DFT results

Within AM05, HgPb$_2$SnS$_4$ [P2/m, monoclinic] (remark: doubtful: it includes the strain energy of another functional's geometry) is found to have an energy of mixing from Pb3SnS4 and Hg3SnS4 in the Cmmm structure of 29.87 meV/atom.